Computed values

Mn2Fe2N (Pmma, No. 51)
functional: MACE-MPA-0 (machine-learned potential)
lowest zone-center optical phonon frequency (negative if imaginary): 58.44 cm-1

AuCu9In2 (P3m1, No. 156)
functional: SevenNet-l3i5 (machine-learned potential)
lowest zone-center optical phonon frequency (negative if imaginary): 21.67 cm-1